Calculated properties

We ran GGA-PBEsol on the (11-20) surface of NbSi2C3 [P3m1] (7.9 Å film) and found that its N(E) within ~0.2 eV of E_F is 0.252 states/eV per atom.
When the (110) ordered Cs₀.₅Rb₀.₅ surface [Pm3̄m, no. 221] (12.2 Å thick layer) is calculated with GGA-PBE, the N(E) within ~0.2 eV of E_F is 1.079 states/eV per atom.
When the (001) gold surface [I4/mmm, no. 139] (8.6 Å thick layer) is calculated with GGA-PBEsol (remark: doubtful), the N(E) within ~0.2 eV of E_F is 0.331 states/eV per atom.
We ran RPBE on a (112̄0)-oriented film of tantalum nitride (thickness ≈ 7 Å) and found that its N(E) within ~0.2 eV of E_F is 0.529 states/eV per atom.
We ran DFT-LDA on the (010) La₃Pb₇ surface [Cmmm, no. 65] (13.0 Å thick layer) (remark: doubtful) and found that its N(E) within ~0.2 eV of E_F is 0.488 states/eV per atom.
We ran r2SCAN meta-GGA on TiRu₂Cu [P4/mmm, no. 123] and found that its N(E) within ~0.2 eV of E_F is 1.067 states/eV per atom and its avg. Fermi velocity v_F is 3.517 10⁵ m/s.
When a (100)-oriented film of Pt₃Au₂Cu (ca. 9 Å thick, in the ordered crystal's own setting, outermost Au sites occupied by Ag) is calculated with GGA-PBEsol (remark: doubtful), the N(E) within ~0.2 eV of E_F is 0.644 states/eV per atom.
When PdNiSi2 [P21] is calculated with GGA-PBE, the N(E) within ~0.2 eV of E_F is 0.309 states/eV per atom.
We ran GGA-PBEsol on a (110)-oriented film of gallium bismuthide (thickness ≈ 11 Å) (remark: doubtful) and found that its N(E) within ~0.2 eV of E_F is 0.054 states/eV per atom.
When the (11-20) surface of TaSiC2 [R3m] (9.6 Å film) is calculated with r2SCAN meta-GGA, the N(E) within ~0.2 eV of E_F is 0.209 states/eV per atom.
We ran GGA-PBEsol on the (100) YPt₂Si₂ surface [P4/nmm, no. 129] (8.4 Å thick layer) (remark: doubtful) and found that its N(E) within ~0.2 eV of E_F is 0.349 states/eV per atom.
When the (112̄0) LiGaGe surface [P6₃mc, no. 186] (8.4 Å thick layer) is calculated with SCAN (remark: doubtful), the N(E) within ~0.2 eV of E_F is 0.095 states/eV per atom.
We ran DFT-LDA on Janus PtSSe (remark: doubtful) and found that its N(E) within ~0.2 eV of E_F is 0.181 states/eV per atom.
We ran GGA-PBEsol on the (100) rutile vanadium dioxide surface [P4₂/mnm, no. 136] (9.1 Å thick layer) and found that its N(E) within ~0.2 eV of E_F is 0.415 states/eV per atom, its spin polarization near E_F is 90.53 % and its largest atomic spin magnetic moment is 1.315 μB.
When a (111)-oriented film of silver (approximately 7 Å thick, with Pt on the outermost Ag sites) is calculated with GGA-PBE, the N(E) within ~0.2 eV of E_F is 1.225 states/eV per atom.
When the (010) WMoGeSi₃ surface [Amm2, no. 38] (4.6 Å thick layer) is calculated with vdW-DF-cx, the N(E) within ~0.2 eV of E_F is 0.682 states/eV per atom.
When a sheet of GeIn2Te4 [R-3m] (1 layer) is calculated with optB88-vdW, the N(E) within ~0.2 eV of E_F is 0.236 states/eV per atom.
We ran DFT-LDA on a 2D sheet of Fe₂AsI [P4mm, no. 99] (number of layers: 2) and found that its N(E) within ~0.2 eV of E_F is 0.577 states/eV per atom, its spin polarization near E_F is 2.95 % and its largest atomic spin magnetic moment is 2.590 μB.
We ran GGA-PBEsol on the (100) AgInCuSn surface [Pmn2₁, no. 31] (4.1 Å thick layer) (remark: doubtful) and found that its N(E) within ~0.2 eV of E_F is 0.450 states/eV per atom.
When the (110) C49 zirconium disilicide surface (10.7 Å thick layer) is calculated with DFT-LDA, the N(E) within ~0.2 eV of E_F is 0.368 states/eV per atom.
When CoNiSi₄ [R3̄m, no. 166] is calculated with GGA-PBE, the N(E) within ~0.2 eV of E_F is 0.181 states/eV per atom.
When the (010) YHfCoNi surface [Pmc2₁, no. 26] (15.4 Å thick layer) is calculated with GGA-PBE, the N(E) within ~0.2 eV of E_F is 0.819 states/eV per atom.
We ran GGA-PBEsol on the (100) MoGaAs surface [I4mm, no. 107] (8.2 Å thick layer) and found that its N(E) within ~0.2 eV of E_F is 0.628 states/eV per atom.
When the (112̄0) Ru₂PtNi surface [P3m1, no. 156] (8.1 Å thick layer) is calculated with GGA-PBEsol, the N(E) within ~0.2 eV of E_F is 1.540 states/eV per atom.